Q: What does r²SCAN give for a defect pair of a Ca-on-Al substitution and a Hf-on-Al substitution (Ca_{Al}–Hf_{Al}) in AlN (charge 0, atom: Ca with 4 N at 2.19 to 2.23 Å, part of the defect)?
A: The net Bader charge on Ca in the ground state is 1.39 e.

Q: What does r²SCAN give for Ca diffusion via vacancies in TiSi (Pnma) (substituting for Si, with an Si vacancy partner, cell setting b < c < a) (remark: in the lowest pair an atom of Ti has filled the Si vacancy and left its own site empty)?
A: The net atomic charge of Ca from Bader analysis, lowest-energy state is 1.13 e, the μ(Ca) in the lowest-energy state is 0.02 μ_B, the ΔV_rel (ground state) is 8.6 Å^3, the nearest calcium-titanium separation in the lowest-energy state is 2.68 Å and the nearest calcium-silicon separation in the lowest-energy state is 2.92 Å.